First-principles data

(010)-oriented Ta₄WTiC₆ surface [No. 12], 4.7 Å thick | SevenNet-0 (machine-learned potential) | surface formation energy: 3.02 J/m2
Sc2AlN3 [P21/m], Zn substituting for Al, 1 in 4 | HSE06 | calculated largest eigenvalue gap in the neighborhood of the Fermi level: 1.476 eV | calculated E_LUMO − E_HOMO: 0.000 eV
ordered Cs₀.₅K₀.₅B₃H₃ [No. 216] | r²SCAN0 (remark: doubtful: it includes the strain energy of another functional's geometry) | E_mix (ref. KB₃H₃ and CsB₃H₃, both Fm3̄m): 10.77 meV/atom
ZnO [No. 216], Cu substitutional on Zn (CuZn), site fraction 1/16 | PBEsol | substitution energy E_sub: 2.71 eV
(100)-oriented CoNiB₂ surface [No. 11], 7.4 Å thick | PBEsol | electronic density of states near the Fermi level (within about 0.2 eV): 0.700 states/eV per atom
příbramite (CuSbSe2) [Pnma], (010) surface, 8.1 Å film | r2SCAN (remark: doubtful: it includes the strain energy of another functional's geometry) | surface formation energy: 0.24 J/m2
(010)-oriented ordered InP₀.₄As₀.₂Sb₀.₄ surface [No. 8], 8.7 Å thick | HSE03 | conduction band minimum below the vacuum level: 3.75 eV
Zr₂TaC₂N [No. 139], neutral N vacancy defect (VN), 30-atom host supercell, chemical potentials taken from the elemental phases | r2SCAN | energy of formation: 2.43 eV
Co₂NiSn₂S₂ [No. 12] | PET-OMat-S (machine-learned potential) | polycrystalline shear wave velocity: 2.554 km/s | θD from elastic constants: 336.3 K
MoW₂S₃Se₃, atomically thin sheet | r2SCAN (remark: doubtful: it includes the strain energy of another functional's geometry) | E_form: -0.76 eV per atom
(010)-oriented CdHg₂Te₃ surface [No. 44], 13.8 Å thick | AM05 | ionisation energy: 4.93 eV
PtCuAl₃ [No. 156] | PBE | average volume per atom: 15.8 Å³/atom